Computed values

With B2GP-PLYP-D3(BJ)//ωB97X-D3(BJ), we obtain for gaseous ZnMe(hmds) (name: (bis(trimethylsilyl)amido)(methyl)zinc) (remark: not checked against measurements; the ion is at best metastable) an adiabatic electron affinity of -0.16 eV and an anion vertical detachment energy of 0.99 eV. Calculations on gaseous MnCl(CO)2 (name: dicarbonylchloromanganese) with CCSD(T)//ωB97X-D3(BJ) (remark: not checked against measurements; a ground state's spin is unsure) yield an adiabatic electron affinity of 1.73 eV and an anion vertical detachment energy of 2.14 eV. With PBE0-D3(BJ)//ωB97X-D3(BJ), we obtain for gaseous WOCl (name: chlorooxotungsten) (remark: not checked against measurements; a ground state's spin is unsure) an adiabatic electron affinity of 1.65 eV and an anion vertical detachment energy of 1.78 eV. With ωB97M-V//ωB97X-D3(BJ), we obtain for gaseous ZrCl(OH)3 (name: chlorotrihydroxozirconium) (remark: not checked against measurements; the ion is at best metastable; a dipole-bound anion wouldn't show in this basis) an adiabatic electron affinity of -0.03 eV.